r2SCAN predicts that an In atom (bonded to 5 O; 3.41 Å from the defect) at an O vacancy holding one H (charge +1; as H on metal; the missing O was bonded to 1 In and 2 Zn; nearest metals Zn at 1.9 Å, In at 1.9 Å, Zn at 2.4 Å, In at 3.4 Å and In at 3.5 Å) in amorphous In-Zn-O with In:Zn = 2:1 (remark: not checked against measurements; a learned potential made the glass; without the cell's charged background, about 0.2 eV higher per unit of positive charge; with the core hole its sign may differ) has an initial-state In 1s binding-energy shift (relative to its element's mean in the defect-free film) of 0.40 eV and an initial-state In 1s binding-energy shift (relative to the same atom without the defect) of 0.04 eV.
r2SCAN predicts that an In atom (neighbours O at 2.11, 2.13, 2.20, 2.30 and 2.38 Å; H at 1.81 Å; nearest metal In at 3.22 Å; 1.81 Å from the defect) at an O vacancy holding two H (charge 0; as two H on metals; the missing O was bonded to 4 In; nearest metals In at 2.2 Å, In at 2.2 Å, In at 2.2 Å, In at 2.4 Å and In at 3.7 Å) in amorphous In-Ga oxide (In:Ga = 3:1) (remark: not checked against measurements; a learned potential made the glass; with the core hole its sign may differ) has an initial-state In 1s binding-energy shift (relative to its element's mean in the defect-free film) of 0.23 eV and an initial-state In 1s binding-energy shift (relative to the same atom without the defect) of 0.14 eV.